- Pt7Ga (Fm-3m): GFN1-xTB (tight binding) lowest zone-center optical phonon frequency (negative if imaginary) 67.34 1/cm